Q: What does r2SCAN+rVV10 give for Si4H8N2S2 (C2/c) (-1% biaxial strain in the (100) plane)?
A: The volume is 13.6 Å³ per atom.